cubic spinel CdIn$_2$O$_4$, neutral indium vacancy, 28-atom cell | PBE | net μ$_{spin}$ per cell 2.999 μB | largest atomic spin magnetic moment 0.377 μB
orthorhombic FeSb$_2$ in Pnnm, orthorhombic, (001) facet, 5.0 Å film | PBE | surface formation energy 0.82 J m⁻²